At the HSE06 hybrid DFT level, the (101) face of Nb4MoGe3 (space group I4/mcm) (slab thickness = 11.3 Å) shows an E_vac − EF of 4.03 eV.
According to HSE06 hybrid DFT, the (110) face of Fe5Co3PtNi (space group P4mm) (slab thickness = 7.7 Å) has an E_vac − EF of 4.63 eV.
According to HSE06 hybrid DFT, the (10-10) face of hexagonal zirconium(II) oxide (space group P-62m) (slab thickness = 7.6 Å) has an E_vac − EF of 3.46 eV.
According to r2SCAN meta-GGA, the (10-10) face of PdNiIn3 (space group P-3m1) (slab thickness = 7.7 Å) has an E_vac − EF of 4.38 eV.
At the r2SCAN meta-GGA level, a (111) slab of La6CSb2 (slab thickness of about 12 Å, indexed in the ordered cell, La atoms nearest the surface replaced with Y) shows an E_vac − EF of 3.48 eV.
At the DFT (PBEsol) level, the (100) surface of Pt2Pd3Zn2 (space group C2/m) (4.4 Å film) shows an E_vac − EF of 4.86 eV.
According to MS1, a (10-11) slab of magnesium diboride (ca. 11 Å thick, outermost magnesium exchanged for gold) has an E_vac − EF of 4.45 eV.
At the DFT-LDA level, a two-dimensional crystal of CuBi (space group Pmma) (2 ML) (remark: doubtful) shows an E_vac − EF of 4.17 eV.